First-principles data

CsPbIBr2 (No. 123) / GLLB-SC / hole mass (harmonic mean over directions): 0.189 m_e
Bi4Sb2Te9, two-dimensional crystal / DFT-r2SCAN / hole mass (harmonic mean over directions): 0.489 m_e
Bi4Se3SI4 (No. 6) / AM05 (remark: doubtful: it relaxed to a cell whose proportions differ from the given one's by over 8%) / hole mass (harmonic mean over directions): 1.211 m_e / energy of mixing from BiSI and BiSeI in the Pnma structure: 1.064 meV/atom
BaSrHf2O6 (No. 121) / DFT-PBE (remark: doubtful) / hole mass (harmonic mean over directions): 2.198 m_e
CuI (No. 129), two-dimensional crystal, 3-layer slab / GLLB-SC / hole mass (harmonic mean over directions): 0.497 m_e
In2Al8P5Sb4As (No. 8) / DFT-PBE / hole mass (harmonic mean over directions): 0.290 m_e / energy of mixing from In2Al8P5Sb5 and In2Al8P5As5 in the Cm structure: 6.309 meV/atom
B6N3As2P (No. 157) / mBJ / hole mass (harmonic mean over directions): 0.327 m_e
Hf3S5Se (No. 8), two-dimensional crystal, 2-layer slab / vdW-DF-cx / hole mass (harmonic mean over directions): 0.228 m_e
ZrSn2S6 (C2/m), sheet, 1 layer / PBE+D3(BJ) / hole mass (harmonic mean over directions): 0.348 m_e
natrite (Na2CO3) / DFT-PBEsol (remark: doubtful) / hole mass (harmonic mean over directions): 2.990 m_e
ZrWO5 (Cc) / DFT-PBE (remark: doubtful) / hole mass (harmonic mean over directions): 2.469 m_e
Al3P2As (Imm2) / revPBE+D3(BJ) / hole mass (harmonic mean over directions): 0.318 m_e
SnSiO4 (C2) / DFT-PBE (remark: doubtful) / hole mass (harmonic mean over directions): 4.746 m_e
Ba2CaHf2ZrO9 (No. 38) / DFT-PBEsol (remark: doubtful) / hole mass (harmonic mean over directions): 1.267 m_e
Ca2TiSnO6 (No. 87) / PBEsol+U (remark: doubtful) / hole mass (harmonic mean over directions): 2.132 m_e
InGaAl2O6 (No. 8) / mBJ / hole mass (harmonic mean over directions): 3.323 m_e
Zr3S4Se2 (No. 12) / PBE+D3(BJ) / hole mass (harmonic mean over directions): 0.560 m_e
3R-GaSe, two-dimensional crystal, 3-layer slab / PBE+D3(BJ) / hole mass (harmonic mean over directions): 1.738 m_e
AlB2N3 (I-4m2) / DFT-PBE (remark: doubtful) / hole mass (harmonic mean over directions): 0.799 m_e
CsRbO2 (No. 44) / DFT-PBEsol / hole mass (harmonic mean over directions): 1.782 m_e / shear modulus (Hill average): 6.16 GPa / Young's modulus (Hill average): 17.20 GPa
Ga5AlN6 (No. 8) / DFT-PBE / hole mass (harmonic mean over directions): 0.439 m_e
WMoTe4 (No. 12) / PBE+D3(BJ) (remark: doubtful) / hole mass (harmonic mean over directions): 1.431 m_e
SiGe3C2O2S2 (No. 1) / DFT-PBE (remark: doubtful) / hole mass (harmonic mean over directions): 1.887 m_e
WMoS3Se (No. 8) / PBE+D3(BJ) / hole mass (harmonic mean over directions): 0.721 m_e
WS2 (No. 194), two-dimensional crystal, 2-layer slab / DFT-PBE / hole mass (harmonic mean over directions): 0.883 m_e
Sb2S3 (Pnma), sheet, 2 layers / PBE+D3(BJ) / hole mass (harmonic mean over directions): 0.828 m_e
LiGaO2 (No. 92) / DFT-PBEsol (remark: doubtful) / hole mass (harmonic mean over directions): 1.545 m_e
AlInGa4As6 (No. 21) / DFT-PBE (remark: doubtful: the gap is so narrow that the bands may be inverted) / hole mass (harmonic mean over directions): 0.050 m_e
Ga4SbAs2P (P-42m) / DFT-r2SCAN / hole mass (harmonic mean over directions): 0.116 m_e / highest zone-centre vibration of the computed cell: 328.5 cm⁻¹ / energy of mixing from Ga4As3P and Ga4Sb3P in the P-43m structure: 22.93 meV/atom
In2AlGaO6 (No. 146) / DFT-PBEsol (remark: doubtful) / hole mass (harmonic mean over directions): 1.855 m_e
BiSb3SeTe5 (No. 8) / DFT-PBE (remark: doubtful) / hole mass (harmonic mean over directions): 0.379 m_e
WMoS2Te2 (Cm), sheet, 1 layer / DFT (LDA) (remark: doubtful) / hole mass (harmonic mean over directions): 0.544 m_e